DFT results

Formula & Case & Theory & Remark & (0/-1) charge transition level above the VBM of 4H-SiC [eV] \\
\hline
interstitial H near the interface of SiO2 on the polar faces of 4H-SiC (model 3) & 5.0 Å into the 4H-SiC from interface 1, the Si face, (0001), of 4H-SiC against SiO2, bonded to 1 C + 1 Si at charge +1, bonded to 4 Si at charge -1 & TASK & one site in one model; a metastable level in HSE06; its depth differs with its charge; the same calculation in HSE06 missed its lab check & 0.68 \\